{"formula": "gray antimony (Sb)", "case": "biaxially strained by +2.4% in the (0001) plane", "xc": "r²SCAN", "remark": "doubtful: the k-mesh, or the interpolation on it, may be too coarse", "density of electronic states g(E) within roughly 0.2 eV on either side of the Fermi level [states/eV per atom]": 0.054}
{"formula": "rhombohedral AgLiTcCl6", "sg": "R3, #146", "xc": "r2SCAN+SOC", "density of electronic states g(E) within roughly 0.2 eV on either side of the Fermi level [states/eV per atom]": 1.124}
{"formula": "PbVO2Se", "sg": "P4/mmm", "xc": "GGA-PBE", "density of electronic states g(E) within roughly 0.2 eV on either side of the Fermi level [states/eV per atom]": 0.364, "degree of spin polarisation around EF [%]": 89.43, "maximum local spin moment [μ_B]": 0.962}
{"formula": "orthorhombic PtNi3", "sg": "Pmmm, #47", "case": "+2.4% axial strain in the [010] direction", "xc": "WC", "density of electronic states g(E) within roughly 0.2 eV on either side of the Fermi level [states/eV per atom]": 1.580, "degree of spin polarisation around EF [%]": -72.67, "maximum local spin moment [μ_B]": 0.697}